DFT results

1. fcc Cu(110) surface with one O adatom per surface cell, 108 Å² surface cell: r2SCAN + Boltzmann transport (remark: this method missed its lab check) diffuse scattering fraction 1 - p (0 for specular scattering) 0.395, surface-scattering contribution to the resistivity–thickness product per surface, thick-film limit, averaged over current directions 5.20 μΩ cm nm, thickness-normalised excess resistivity Δρ·d for one surface of a thick film, current in the [1-10] direction 4.47 μΩ cm nm, thickness-normalised excess resistivity Δρ·d for one surface of a thick film, current in the [001] direction 5.93 μΩ cm nm, diffuse scattering cross-section per defect, σ_diff 31.0 Å², Δ(ρd) at 1 defect/nm², relative to the clean surface 4.07 μΩ cm nm